| Formula | Symmetry | System | Method | Result |
|---|---|---|---|---|
| Sr₃Zr₃In₂C₂ (strontium zirconium indium carbide) | P4̄m2 | - | rSCAN | calculated E_g 0.0 eV |
| ordered Zr₀.₅Ti₀.₅Si₂ | C2/m | -1% equibiaxial strain in (010) | DFT-LDA | D(E) averaged from about 0.4 eV below to about 0.4 eV above E_F 0.315 states/eV per atom |
| HfTi4Se10 | P-3m1 | at 4.5 GPa | LDA (VWN) | calculated E_g 0.0 eV |
| Sc₂InAl₂N₅ (scandium indium aluminum nitride) | R3̄m | +3% equibiaxial strain in (0001) | PET-MAD-S 1.6 (machine-learned potential) | strain-induced change in total energy 29.21 meV/atom; average in-plane stress (tensile positive) 14.38 GPa |